Computed values

B3LYP-D4/C-PCM run on third intermediate in the aqueous cleavage of the Si-Si bond of SiHF2-SiH3 (a cluster model of silicon) by HF2⁻, 3 further explicit waters, etchant at 1 mol/L, associative path; at this point: with the bond broken and a new group on the center finished: Si-Si distance (bond to the leaving group) = 5.139 Å
B3LYP-D4/C-PCM run on intermediate in the aqueous oxidation of the Si-Si bond of Si(GeH3)2(OH)-SiH3 (a cluster model of SiGe) by H2O2, 3 further explicit waters, etchant at 1 mol/L, multistep oxidation; at this point: adduct finished: Si-Si distance (bond to the leaving group) = 2.350 Å
B3LYP-D4/C-PCM run on second transition state in the aqueous cleavage of the Si-Si bond of Si(OH)3-SiH2CH3 (a cluster model of carbon-doped silicon) by OH⁻, 3 further explicit waters, etchant at 1 mol/L, associative path; at this point: Si-Si breaks and H transfer finished: Si-Si distance (bond to the leaving group) = 3.007 Å, magnitude of the imaginary frequency = 158 cm-1
ωB97X-D3(BJ) run on oxidative addition reaction Pt(CH3)2 + Si2H6 → Pt(SiH3)2(CH3)2 in the gas phase (remark: a species has a lower, rearranged form) finished: Si-Si distance (broken bond, in the product) = 3.15 Å, Si-Si Mayer bond order (broken bond, in the product) = 0.10, Pt-Si distance (new bond in the product) = 2.29 Å, Pt-Si Mayer bond order (new bond in the product) = 0.93, Hirshfeld charge on the Pt in the product = 0.26 e
B3LYP-D4/C-PCM run on aqueous Si(SiH3)2(OH)-SiH3, before any attack on the bond shown by the dash finished: Si-Si distance (bond to the leaving group) = 2.355 Å
B3LYP-D4/C-PCM run on third intermediate in the aqueous cleavage of the Si-Si bond of SiH(OSiH3)(SiH3)-SiH3 (a cluster model of silicon's native oxide) by F⁻, 3 further explicit waters, etchant at 1 mol/L, associative path; at this point: with the bond broken and a new group on the center finished: Si-Si distance (bond to the leaving group) = 4.301 Å, Si-F distance (new bond) = 1.707 Å, angle between the new bond and the bond to the leaving group = 134 degrees
PBE0-D3(BJ) run on gaseous Si(SiMe3)4 finished: Si-Si distance (centre to ligand) = 2.345 Å, intrinsic atomic orbital charge on the central Si = -0.28 e, Bader charge on the central Si = -0.15 e
B3LYP-D4/C-PCM run on second transition state in the aqueous cleavage of the Si-Si bond of SiH(SiH3)F-SiH3 (a cluster model of silicon) by water, 3 further explicit waters, in pure water, associative path; at this point: Si-Si breaks and 2 H transfers finished: Si-Si distance (bond to the leaving group) = 3.409 Å, magnitude of the imaginary frequency = 292 cm-1
B3LYP-D4/C-PCM run on intermediate in the aqueous cleavage of the Si-Si bond of SiF3-SiH3 (a cluster model of silicon) by water, 3 further explicit waters, in pure water, associative path; at this point: adduct finished: Si-Si distance (bond to the leaving group) = 2.346 Å, Si-O distance (new bond) = 1.695 Å, angle between the new bond and the bond to the leaving group = 126 degrees
B3LYP-D4/C-PCM run on first intermediate in the aqueous cleavage of the Si-Si bond of SiH2(OH)-Si(OH)3 (a cluster model of silicon) by HF2⁻, 3 further explicit waters, etchant at 1 mol/L, associative path; at this point: adduct finished: Si-Si distance (bond to the leaving group) = 2.356 Å, Si-F distance (new bond) = 1.723 Å, angle between the new bond and the bond to the leaving group = 100 degrees
B3LYP-D4/C-PCM run on third transition state in the aqueous cleavage of the Si-Si bond of Si(OH)3-SiH3 (a cluster model of silicon) by OH⁻ with N(CH3)4⁺, 3 further explicit waters, etchant at 1 mol/L, its parts already together, associative path; at this point: H transfer finished: Si-Si distance (bond to the leaving group) = 4.136 Å, magnitude of the imaginary frequency = 1020 cm-1
B3LYP-D4/C-PCM run on second intermediate in the aqueous cleavage of the Si-Si bond of SiH-Si at a corner of a ten-atom cage cut from silicon and capped with H, as on a (111) face (a cluster model of silicon) by water, 3 further explicit waters, in pure water, associative path; at this point: with the bond broken and a new group on the center finished: Si-Si distance (bond to the leaving group) = 4.190 Å, Si-O distance (new bond) = 1.676 Å, angle between the new bond and the bond to the leaving group = 42 degrees
B3LYP-D4/C-PCM run on second intermediate in the aqueous cleavage of the Si-Si bond of Si(SiH3)2(OH)-SiH3 (a cluster model of silicon) by F⁻, no further explicit waters, etchant at 1 mol/L, associative path; at this point: with the bond broken and a new group on the center finished: Si-Si distance (bond to the leaving group) = 4.036 Å, Si-F distance (new bond) = 1.649 Å, angle between the new bond and the bond to the leaving group = 102 degrees
B3LYP-D4/C-PCM run on second transition state in the aqueous cleavage of the Si-Si bond of Si(SiH3)2(OH)-SiH3 (a cluster model of silicon) by HF2⁻ with NH4⁺, 3 further explicit waters, etchant at 1 mol/L, its parts already together, associative path; at this point: Si-Si breaks and H transfer finished: Si-Si distance (bond to the leaving group) = 3.695 Å, magnitude of the imaginary frequency = 44 cm-1
ωB97X-D3(BJ) run on the gas-phase reaction Si(CH3)3(NHSi(CH3)3) + SiH(OSiH3)3 → Si(CH3)3(Si(OSiH3)3) + Si(CH3)3(NH2), second reactant: a molecular model of a hydride; surface modeled: silica finished: Si-Si distance (new bond in the first product) = 2.32 Å, Si-Si Mayer bond order (new bond in the first product) = 0.89, Hirshfeld charge on the Si at the reaction site in the first product = 0.30 e, H-N distance (new bond in the second product) = 1.01 Å, H-N Mayer bond order (new bond in the second product) = 0.95
B3LYP-D4/C-PCM run on intermediate in the aqueous cleavage of the Si-Si bond of Si(OH)3-SiH3 (a cluster model of silicon) by HF, 2 further explicit waters, etchant at 1 mol/L, associative path; at this point: adduct finished: Si-Si distance (bond to the leaving group) = 2.353 Å, Si-F distance (new bond) = 1.777 Å, angle between the new bond and the bond to the leaving group = 86 degrees
B3LYP-D4/C-PCM run on first transition state in the aqueous cleavage of the Si-Si bond of Si(OSiH3)3-SiH3 (a cluster model of silicon under its native oxide) by OH⁻, 3 further explicit waters, etchant at 1 mol/L, associative path; at this point: Si-O forms and H transfer finished: Si-Si distance (bond to the leaving group) = 2.323 Å, magnitude of the imaginary frequency = 824 cm-1, Si-O distance (forming bond) = 2.863 Å, angle between the forming bond and the bond to the leaving group = 69 degrees
B3LYP-D4/C-PCM run on third transition state in the aqueous cleavage of the Si-Si bond of SiH2-SiH2 in the ring SiH2(SiH2)5 (a cluster model of amorphous silicon) by OH⁻, 3 further explicit waters, etchant at 1 mol/L, associative path; at this point: H transfer finished: Si-Si distance (bond to the leaving group) = 4.091 Å, magnitude of the imaginary frequency = 972 cm-1
B3LYP-D4/C-PCM run on intermediate in the aqueous cleavage of the Si-Si bond of Si(OH)3-SiH3 (a cluster model of silicon) by HF with acetic acid, 3 further explicit waters, etchant at 1 mol/L, its parts already together, associative path; at this point: adduct finished: Si-Si distance (bond to the leaving group) = 2.349 Å, Si-F distance (new bond) = 1.849 Å, angle between the new bond and the bond to the leaving group = 84 degrees
B3LYP-D4/C-PCM run on second transition state in the aqueous cleavage of the Si-Si bond of Si(SiH3)F2-SiH3 (a cluster model of silicon) by F⁻ with NH4⁺, 3 further explicit waters, etchant at 1 mol/L, its parts already together, associative path; at this point: Si-O forms and Si-Si breaks finished: Si-Si distance (bond to the leaving group) = 3.491 Å, magnitude of the imaginary frequency = 47 cm-1, Si-O distance (forming bond) = 2.966 Å, angle between the forming bond and the bond to the leaving group = 102 degrees
B3LYP-D4/C-PCM run on the intermediate in the aqueous cleavage of the Si-Si bond of SiH2(OH)-SiH2SiH3 (a cluster model of silicon) by water, 3 further explicit waters, in pure water, direct path with no adduct; at this point: with the bond broken and a new group on the center finished: Si-Si distance (bond to the leaving group) = 4.253 Å
B3LYP-D4/C-PCM run on the second transition state in the aqueous cleavage of the Si-Si bond of Si(OH)F2-SiH3 (a cluster model of silicon) by OH⁻, 3 further explicit waters, etchant at 1 mol/L, associative path; at this point: Si-Si breaks and H transfer finished: Si-Si distance (bond to the leaving group) = 3.152 Å, magnitude of the imaginary frequency = 177 cm-1
B3LYP-D4/C-PCM run on intermediate in the aqueous oxidation of the Si-Si bond of Si(OH)3-SiH3 (a cluster model of silicon) by peracetic acid, 3 further explicit waters, etchant at 1 mol/L, multistep oxidation; at this point: adduct finished: Si-Si distance (bond to the leaving group) = 2.376 Å
B3LYP-D4/C-PCM run on first transition state in the aqueous cleavage of the Si-Si bond of Si(OSiH3)3-SiH3 (a cluster model of silicon under its native oxide) by HF, 3 further explicit waters, etchant at 1 mol/L, associative path; at this point: Si-F forms and 2 H transfers finished: Si-Si distance (bond to the leaving group) = 2.337 Å, magnitude of the imaginary frequency = 484 cm-1, Si-F distance (forming bond) = 1.955 Å, angle between the forming bond and the bond to the leaving group = 80 degrees